PET-OMat-S (machine-learned potential) gives Rb3VSe4 [I-43m] a wavenumber of the lowest-lying optical phonon at the Brillouin zone centre (negative if imaginary) of 36.10 cm^-1.

optB88-vdW gives Sc3Pd2Ni [P4/mmm] (under uniaxial strain of -2% in the [110] direction) a volume per atom of 17 Å³ per atom.

HSE06 predicts that ordered Sc0.5Al0.5N [Pmmn] has a calculated energy band gap of 1.9 eV.

HSE06 gives Li2PtH4 [I4/mmm] a calculated energy band gap of 3.0 eV.

HSE06 gives ordered Ba0.25Ca0.75Te [Pm-3m] (cell parameters taken from BaSr3Te4) a calculated Eg^dir of 2.559 eV.

r²SCAN predicts that Si4CGe3 [Amm2] (under an applied pressure of 6 GPa) has a longest Si–X distance (X = first-shell neighbor) of 2.323 Å and a volume strain εV of -5.436 %.

HLE16 gives Rb2KTlCl4 [P2/m] a calculated energy band gap of 5.9 eV.

r²SCAN gives GaAl2P3 [C2221] an E_form of -0.7 eV per atom.